Calculated properties

When Ba2ZrTiO6 [Pmm2, no. 25] is calculated with PBEsol, the ρ_calc is 6.113 g/cm³, the average nearest-neighbor distance is 2.139 angstrom, the unit cell dimension a is 4.103 angstrom, the lattice constant b is 8.110 angstrom, the c-axis length is 4.162 angstrom and the avg. NN distance at the Ba site (8 neighbors) is 2.869 angstrom.
We ran r2SCAN on Zn7SeSTe5 [Cm, no. 8] and found that its ρ_calc is 5.453 g/cm³, its average nearest-neighbor distance is 2.519 angstrom, its unit cell dimension a is 18.25 angstrom, its lattice constant b is 4.215 angstrom, its c-axis length is 10.28 angstrom and its interaxial angle β in the conventional cell is 111.7 °.
We ran PBEsol on RbMgNdHg [F-43m] (remark: not the ground state) and found that its ρ_calc is 5.776 g/cm³, its average nearest-neighbor distance is 3.488 angstrom, its unit cell dimension a is 8.056 angstrom and its avg. NN distance at the Rb site (8 neighbors) is 3.488 angstrom.
When SnReS2Te2 [Pmn2_1, no. 31] is calculated with r2SCAN+D3(BJ), the ρ_calc is 6.988 g/cm³, the average nearest-neighbor distance is 2.523 angstrom, the unit cell dimension a is 3.406 angstrom, the lattice constant b is 7.062 angstrom, the c-axis length is 12.33 angstrom and the avg. NN distance at the Sn site (8 neighbors) is 2.957 angstrom.
When AgCoPdSn [Pm] is calculated with PBEsol, the ρ_calc is 10.55 g/cm³, the average nearest-neighbor distance is 2.683 angstrom, the unit cell dimension a is 4.841 angstrom, the lattice constant b is 4.508 angstrom, the c-axis length is 5.652 angstrom and the interaxial angle β in the conventional cell is 90.69 °.
We ran PBE on GaInAsSb [R3m, no. 160] and found that its ρ_calc is 5.258 g/cm³, its average nearest-neighbor distance is 2.655 angstrom, its unit cell dimension a is 4.386 angstrom, its c-axis length is 21.68 angstrom and its avg. NN distance at the In site (4 neighbors) is 2.755 angstrom.
When W2AlN3 [P3m1] is calculated with PBE, the ρ_calc is 10.51 g/cm³, the average nearest-neighbor distance is 1.927 angstrom, the unit cell dimension a is 2.979 angstrom, the c-axis length is 17.96 angstrom and the avg. NN distance at the Al site (4 neighbors) is 1.853 angstrom.
We ran PBE on CsRbHfCl6 [F-43m, no. 216] and found that its ρ_calc is 3.421 g/cm³, its average nearest-neighbor distance is 2.747 angstrom, its unit cell dimension a is 10.58 angstrom and its avg. NN distance at the Hf site (6 neighbors) is 2.463 angstrom.
When Hf2ZrGeO8 [C222] is calculated with PBE, the ρ_calc is 6.682 g/cm³, the average nearest-neighbor distance is 1.996 angstrom, the unit cell dimension a is 5.563 angstrom, the lattice constant b is 10.40 angstrom, the c-axis length is 5.576 angstrom and the avg. NN distance at the Ge site (6 neighbors) is 1.955 angstrom.
We ran rev-vdW-DF2 on SnTe [Pnma] and found that its ρ_calc is 6.371 g/cm³, its average nearest-neighbor distance is 2.976 angstrom, its unit cell dimension a is 12.29 angstrom, its lattice constant b is 4.489 angstrom, its c-axis length is 4.655 angstrom and its avg. NN distance at the Te site (3 neighbors) is 3.019 angstrom. Measurements on SnTe (cubic, Fm-3m) find a density of 6.472 g/cm³ (single crystal, 80 K).
When PtSSe [P3m1, no. 156] (P3m1 chemical order, 20% hetero-pairs) is calculated with PBE+D3(BJ), the ρ_calc is 9.174 g/cm³, the average nearest-neighbor distance is 2.458 angstrom, the unit cell dimension a is 3.672 angstrom and the c-axis length is 23.72 angstrom.
We ran PBEsol on rutile-type tungsten(IV) oxide and found that its ρ_calc is 10.91 g/cm³, its average nearest-neighbor distance is 1.964 angstrom, its unit cell dimension a is 4.954 angstrom, its c-axis length is 2.677 angstrom and its avg. NN distance at the W site (6 neighbors) is 2.014 angstrom. Experiment gives WO2 (monoclinic, P21/c) a density of 10.8 g/cm³ (298 K).
When In2GaNAs2 [P3m1] is calculated with PBE, the ρ_calc is 5.560 g/cm³, the average nearest-neighbor distance is 2.374 angstrom, the unit cell dimension a is 4.004 angstrom, the c-axis length is 19.93 angstrom and the avg. NN distance at the N site (4 neighbors) is 2.294 angstrom.
We ran PBE on InGaSe3 [P63/mmc] and found that its ρ_calc is 5.407 g/cm³, its average nearest-neighbor distance is 2.629 angstrom, its unit cell dimension a is 4.253 angstrom, its c-axis length is 16.53 angstrom and its mean radius of the first coordination shell around the selenium site is 2.711 angstrom.
When Cu6PbSb [P4/mmm, no. 123] is calculated with PBE, the ρ_calc is 9.665 g/cm³, the average nearest-neighbor distance is 2.752 angstrom, the unit cell dimension a is 3.926 angstrom, the c-axis length is 7.917 angstrom and the avg. NN distance at the Cu site (12 neighbors) is 2.784 angstrom.
We ran rev-vdW-DF2 on W4STe7 [Cm, no. 8] and found that its ρ_calc is 9.337 g/cm³, its average nearest-neighbor distance is 2.656 angstrom, its unit cell dimension a is 28.71 angstrom, its lattice constant b is 3.487 angstrom, its c-axis length is 6.033 angstrom and its interaxial angle β in the conventional cell is 102.0 °.
We ran PBE on Lu2ScZn9 [P-3m1] and found that its ρ_calc is 7.556 g/cm³, its average nearest-neighbor distance is 2.902 angstrom, its unit cell dimension a is 5.880 angstrom, its c-axis length is 7.218 angstrom and its avg. NN distance at the Zn site (12 neighbors) is 2.942 angstrom.
We ran PBE on ZnIn2GeO6 [P-6m2, no. 187] and found that its ρ_calc is 6.169 g/cm³, its average nearest-neighbor distance is 1.981 angstrom, its unit cell dimension a is 3.424 angstrom, its c-axis length is 12.29 angstrom and its avg. NN distance at the Ge site (5 neighbors) is 1.909 angstrom.
When TiTaNbC3 [P-3m1] (P-3m1 order with 33% unlike pairs) is calculated with PBE, the ρ_calc is 9.081 g/cm³, the average nearest-neighbor distance is 2.211 angstrom, the unit cell dimension a is 3.138 angstrom and the c-axis length is 15.34 angstrom.
When MgTiO3 (magnesium titanium trioxide) [I4/mcm, no. 140] is calculated with PBE, the ρ_calc is 3.767 g/cm³, the average nearest-neighbor distance is 1.995 angstrom, the unit cell dimension a is 5.306 angstrom, the c-axis length is 7.527 angstrom and the avg. NN distance at the Ti site (6 neighbors) is 1.944 angstrom. In experiments on MgTiO3 (geikielite, ilmenite type, R-3), the density is 3.896 g/cm³ (299 K, X-ray diffraction).
We ran PBEsol on Al2GeSiO7 [Cm, no. 8] and found that its ρ_calc is 3.833 g/cm³, its average nearest-neighbor distance is 1.705 angstrom, its unit cell dimension a is 6.354 angstrom, its lattice constant b is 7.837 angstrom, its c-axis length is 4.925 angstrom and its interaxial angle β in the conventional cell is 109.6 °.
When CaYSbS [P4/mmm, no. 123] is calculated with PBEsol, the ρ_calc is 4.511 g/cm³, the average nearest-neighbor distance is 2.951 angstrom, the unit cell dimension a is 4.199 angstrom, the c-axis length is 5.902 angstrom and the avg. NN distance at the Sb site (6 neighbors) is 2.963 angstrom.
We ran PBE on In2AsSb [P3m1] (remark: doubtful) and found that its ρ_calc is 5.358 g/cm³.
We ran PBEsol on W3VGeSi7 [Imm2] and found that its ρ_calc is 8.990 g/cm³, its average nearest-neighbor distance is 2.568 angstrom, its unit cell dimension a is 4.524 angstrom, its lattice constant b is 9.057 angstrom, its c-axis length is 7.859 angstrom and its avg. NN distance at the V site (10 neighbors) is 2.588 angstrom.